rhombohedral Mg2GaBiO6 (R3) was studied in PBEsol, where its Debye temperature from elastic constants equals 526.0 K.
Ru2Cu7 (Immm) was studied in r2SCAN, where its Debye temperature from elastic constants equals 403.0 K.
Within r2SCAN, LiNaBi2Se4 (P2/m) is found to have a Debye temperature from elastic constants of 221.6 K.
Within PBEsol, orthorhombic Ta5WCo6 (Immm) is found to have a Debye temperature from elastic constants of 289.9 K.
orthorhombic FeHf2Si2 (Immm) was studied in PBEsol, where its Debye temperature from elastic constants equals 449.6 K.
Within r2SCAN, monoclinic Ni4Cu3In3 (P2/m) is found to have a Debye temperature from elastic constants of 270.6 K.
Within PBEsol, TlBiS2 (R3m) is found to have a Debye temperature from elastic constants of 177.8 K.
tetragonal PbZnS2 (P4/mmm) was studied in SOGGA, where its Debye temperature from elastic constants equals 265.7 K.
Within r2SCAN, KHF2 (R-3m) is found to have a Debye temperature from elastic constants of 187.3 K.
Li2NiIn (F-43m) (on the lattice of Li2PtIn) was studied in vdW-DF-cx, where its Debye temperature from elastic constants equals 294.4 K.
Within HSE06, orthorhombic SrLi2Ni (Cmcm) (lattice fixed to that of SrLi2Pd) is found to have a Debye temperature from elastic constants of 245.0 K.
Within r2SCAN, orthorhombic LaGaO3 (lanthanum gallium oxide) (Imma) is found to have a Debye temperature from elastic constants of 446.5 K.
Within r2SCAN, orthorhombic ordered Ta0.625Nb0.375N (Amm2) is found to have a Debye temperature from elastic constants of 635.4 K.
Nb3Ru5Co4 (Pmmm) was studied in PBEsol, where its Debye temperature from elastic constants equals 500.2 K.
Within HISS+SOC, rhombohedral GaAl3P3Bi (R3m) is found to have a Debye temperature from elastic constants of 395.2 K.
ZnSc2GeN4 (I-42m) was studied in PBEsol, where its Debye temperature from elastic constants equals 464.8 K.